Calculated properties

rhombohedral Sc5Tl2B8 (space group R-3m, no. 166)
functional: r²SCAN+rVV10
G: 104 GPa
Young modulus: 250 GPa

Hf2GeN (space group P63/mmc)
functional: r²SCAN
G: 89 GPa
Young modulus: 229 GPa